DFT results

According to DFT-PBEsol, Al₂In₄NSbAs₄ in No. 6 (uniaxially strained by +1.5% along [100]) has a wavenumber of the lowest-lying optical phonon at the Brillouin zone centre (negative if imaginary) of 33.77 cm^-1.